According to WC, TiVO4 (Imm2) has a density of states within about 0.2 eV of the Fermi energy of 0.489 states/eV per atom, a near-E_F spin polarization of 92.89 % and a max. atomic spin moment m_s of 0.945 μB. At the PBE level, Ge3SiO8 (P2/m) (+2% biaxial strain in the (100) plane) shows an electron effective mass of 0.24 m_e.